DFT results

Compound, Theory, Newly formed Si–N bond distance in product 1 [Å], First-product Mayer bond order for the newly created Si–N bond, Hirshfeld charge q(Si) in the first product [e], r(Si–F) for the bond formed in the second product [Å], Mayer bond index for the Si-F bond formed in the second product, Hirshfeld charge on Si in the second product [e]
gas-phase exchange SiF₄ + Si(CH₃)₃(N(CH₃)₂) = SiF₃N(CH₃)₂ + SiF(CH₃)₃, ωB97X-D3(BJ), 1.67, 1.26, 0.60, 1.62, 1.07, 0.45